DFT results

[LAK on r2SCAN geometries] a-InGaO (In:Ga = 1:1), O atom (bonded to 1 In and 2 Ga at 1.82 to 2.22 Å), quenched structure 6, no defects (remark: such values missed their lab check; a learned potential made the glass): C_Q(¹⁷O) = 4.45 MHz
[HSE06 on r2SCAN geometries] amorphous In-Ga-Zn oxide (In:Ga:Zn = 3:2:1), O atom (bonded to 2 In and 2 Ga; to 1 In and 2 Ga without the defect; 3.26 Å from the defect) at an O vacancy holding one H (charge -1; as H on metal; the missing O was bonded to 1 In, 1 Ga and 1 Zn; nearest metals In at 1.9 Å, Ga at 2.0 Å, Zn at 2.4 Å, In at 2.5 Å and Ga at 3.0 Å) (remark: such values missed their lab check; a learned potential made the glass; it may ionize in a larger cell; metals trap two of the electrons, and in HSE06 such forms are almost never as stable as charge +1; includes a lasting rearrangement of the glass): C_Q(¹⁷O) = 2.37 MHz